Computed values

According to r2SCAN+SOC, monoclinic lead zinc selenide PbZnSe2 (Cm) has a formation energy of -0.6 eV/atom. At the r2SCAN level, rhombohedral titanium nitride Ti3N2 (R3m) (remark: doubtful: two programs disagree under PBEsol) shows a formation energy of -1.6 eV/atom. According to r2SCAN+SOC, orthorhombic Mg2Pb4S5Se (Pmm2) has a formation energy of -0.9 eV/atom. At the HSE06+D3(BJ) level, trigonal Nb2SSe3 (P3m1) shows a formation energy of -1.0 eV/atom.